When Rh(100): cyclo[CH(CH3)CH2CH2CH2CH2]* → cyclo[C(CH3)CH2CH2CH2CH2]* + H* is calculated with rev-vdW-DF2 (remark: this method missed its lab check), the activation barrier relative to the adsorbed reactant is 0.62 eV and the apparent activation energy relative to the gas-phase reactant is -0.16 eV.
When the (CH3)2NNH2* → N(CH3)2* + NH2* elementary step on ruthenium (0001) with 0.6 p-cymene molecules per square nanometre (1.59 nm² cell, cymene: p-cymene) is calculated with r²SCAN+rVV10//rev-vdW-DF2 (remark: the same calculation in rev-vdW-DF2 missed its lab check on clean surfaces' barriers), the activation barrier relative to the adsorbed reactant is 0.45 eV.
We ran RPBE//rev-vdW-DF2 on Ni(PF3)* dissociation to Ni* + PF3* over Al-terminated NiAl(100) (remark: only an estimate, as no saddle converged) and found that its activation barrier relative to the adsorbed reactant is 1.18 eV.
When SiH2I2* → SiH2I* + I* on tetragonal MoSi2(112), Si-terminated, 9.7 CO nm⁻² precoverage (supercell area of 1.24 nm²) is calculated with optB88-vdW//rev-vdW-DF2 (remark: the same calculation in rev-vdW-DF2 missed its lab check on clean surfaces' barriers; the surface itself rearranges; the layer rearranges into a lower form than its reference; an adsorbed state may be short-lived; the layer has a lower arrangement that the search missed; the barrier may be too high, as the path starts above the reactants' lowest state; counts from the reactant's rearranged layer; the top may be too high, as its layer is in a higher form than the reactant's; may include a further rebuilding of the surface), the activation barrier relative to the adsorbed reactant is 2.07 eV.
We ran r²SCAN+rVV10//rev-vdW-DF2 on the reaction SiHCl3* → SiCl3* + H* on Ni-terminated δ-Ni2Si(100) (axes b < a < c) precovered with 5.7 CO per nm² (1.05 nm² cell) (remark: the same calculation in rev-vdW-DF2 missed its lab check on clean surfaces' barriers; the layer rearranges into a higher form than its reference, and a lower one may exist; it may split as it lands) and found that its activation barrier relative to the adsorbed reactant is 0.20 eV.
When the reaction Ir(Me-amd)(CO)2* → Ir(Me-amd)(CO)* + CO* on Ir(111) precovered with 5.6 CO per nm² (1.61 nm² cell, Me-amd: N,N'-dimethylacetamidinate) is calculated with r²SCAN+rVV10//rev-vdW-DF2 (remark: the same calculation in rev-vdW-DF2 missed its lab check on clean surfaces' barriers; the barrier may be too high, as the path starts above the reactants' lowest state), the activation barrier relative to the adsorbed reactant is 0.30 eV, the apparent activation energy relative to the gas-phase reactant is -2.80 eV and the ΔE_TS relative to the clean surface (gas-phase reference for both) is 1.20 eV.
When the reaction Hf(N(CH3)2)3(Cp)* → Hf(CH3NCH2)(N(CH3)2)2(Cp)* + H* on Si-terminated HfSi(210) (axes b < c < a) is calculated with r²SCAN+rVV10//rev-vdW-DF2 (remark: the same calculation in rev-vdW-DF2 missed its lab check; DFT didn't follow the whole path), the activation barrier relative to the adsorbed reactant is 0.86 eV and the apparent activation energy relative to the gas-phase reactant is -0.94 eV.
When NH2(a) → NH(a) + H(a) on RuAl(110)-Al/Ru is calculated with RPBE//rev-vdW-DF2, the activation barrier relative to the adsorbed reactant is 0.90 eV.
We ran optB88-vdW//rev-vdW-DF2 on *(CH3)3CNH2 → *CH3C(CH2)(CH3)NH2 + *H on CH2CHCH2*-precovered Mo(110), 2.7 CH2CHCH2* nm⁻² (supercell area of 1.12 nm²) (remark: the same calculation in rev-vdW-DF2 missed its lab check on clean surfaces' barriers) and found that its activation barrier relative to the adsorbed reactant is 0.72 eV and its ΔE_TS relative to the clean surface (gas-phase reference for both) is 0.35 eV.
When the reaction SiH3CH3* → SiH2CH3* + H* on Si-terminated C54-TiSi2(111) precovered with 8.8 Si per nm² (1.36 nm² cell) is calculated with optB88-vdW//rev-vdW-DF2 (remark: the same calculation in rev-vdW-DF2 missed its lab check on clean surfaces' barriers), the activation barrier relative to the adsorbed reactant is 1.00 eV, the E_TS − E(separately adsorbed products) is 1.52 eV and the apparent activation energy relative to the gas-phase reactant is 0.62 eV.
When SiI2OCH(CH3)2(a) → SiIOCH(CH3)2(a) + I(a) on Ti5Si3(0001)-Si/Ti is calculated with optB88-vdW//rev-vdW-DF2 (remark: the same calculation in rev-vdW-DF2 missed its lab check; the program warned about an electronic state; the barrier may be far too high, as the path may not begin at the reactant's lowest pose), the activation barrier relative to the adsorbed reactant is 0.63 eV.
When the dissociation of adsorbed Ni(CH2CHCH2)(CH2CHCH) into adsorbed Ni(CH2CHCH2) and CH2CHCH on the Al-terminated Ni2Al3(10-11) surface is calculated with r²SCAN+rVV10//rev-vdW-DF2 (remark: the same calculation in rev-vdW-DF2 missed its lab check; the saddle has no imaginary mode on a rigid slab; the barrier may be far too high, as the path may not begin at the reactant's lowest pose), the activation barrier relative to the adsorbed reactant is 0.48 eV.
We ran optB88-vdW//rev-vdW-DF2 on the fragmentation of the Si(CH3)3(OC(CH3)(CHC(CH3)(O))) adsorbate into surface-bound Si(CH3)2(OC(CH3)(CHC(CH3)(O))) and CH3 species on the nickel (111) surface (remark: the same calculation in rev-vdW-DF2 missed its lab check) and found that its activation barrier relative to the adsorbed reactant is 1.18 eV and its apparent activation energy relative to the gas-phase reactant is -0.82 eV.
When the reaction Al(N(CH3)2)2(EtCp)* → Al(N(CH3)2)2* + (EtCp)* on Al/Co-terminated CoAl(110) is calculated with rev-vdW-DF2 (remark: this method missed its lab check; an adsorbate's ring lies on the surface, and has nearly left its metal), the activation barrier relative to the adsorbed reactant is 0.45 eV.
When the reaction SiH3N(CH3)2* → N(CH3)2* + SiH3* on Co/Si-terminated CoSi(100) precovered with 8.5 Cl per nm² (supercell area of 1.17 nm²) is calculated with r²SCAN+rVV10//rev-vdW-DF2 (remark: the same calculation in rev-vdW-DF2 missed its lab check on clean surfaces' barriers; the surface itself rearranges; the layer rearranges into a higher form than its reference, and a lower one may exist; a lower path, on which other bonds change too, may exist; only an estimate, as no saddle converged; the slab's lower magnetic state isn't used), the activation barrier relative to the adsorbed reactant is 3.49 eV and the apparent activation energy relative to the gas-phase reactant is 3.08 eV.
We ran r²SCAN+rVV10//rev-vdW-DF2 on the reaction CH2CCHCHCHCHCC* → CCHCHCHCHCC* + CH2* on Al/Cu-terminated θ-CuAl2(101) (remark: the same calculation in rev-vdW-DF2 missed its lab check; a much lower path may exist) and found that its activation barrier relative to the adsorbed reactant is 1.60 eV.